Q: What does HSE give for a neutral missing arsenic atom (site 1 of 2) in Sc$_4$As$_3$Se in Cmmm (32-atom supercell)?
A: The density of states within about 0.4 eV of the Fermi level is 0.264 states/eV per atom.